DFT results

Crystal & System & Functional & Remark & Vacuum level at the polarization's positive face minus that at its negative face [eV] \\
\hline
free-standing Hf₀.₅Zr₀.₅O₂ slab (parent phase: polar orthorhombic Pca21, orientation: (101), cation layers: 8) & c-axis polarization, plane-by-plane Hf/Zr alternation, top and bottom each with 2 × (2 F in place of one O) per 37 Å² cell & LDA on r2SCAN+rVV10 geometries & not checked against measurements; it may have no barrier to the lower form; only metastable & -0.94 \\